Computed values

| Formula | Space group | Case | Method | Average nearest-neighbor distance [Å] | Film thickness (nucleus to nucleus) [Å] | min. internuclear distance [Å] |
|---|---|---|---|---|---|---|
| Sc2SnO2 | I4/mmm | (100) surface, 5.3 Å film | GGA-PBEsol | 2.185 | 3.795 | 1.980 |
| (1 1 0)-oriented Ir₂TaZr surface | No. 123 | film thickness 4.2 Å | r²SCAN | 2.677 | 2.256 | 2.592 |